Calculated properties

fluorine-terminated bixbyite-type In2O3(111) with a F surface density of 3.4 nm⁻², top In atom (originally bonded to 3 O and 3 F) carrying 2 OiPr (the surface has 2 F fewer), 1.78 nm² surface cell
functional: r2SCAN+rVV10
Bader charge of the In atom: 1.97 e
total Bader charge of the ligands: -1.25 e
outward displacement of the In atom: 0.10 Å
length of the In atom's shortest bond to the surface: 2.12 Å
number of the In atom's remaining bonds to the surface: 4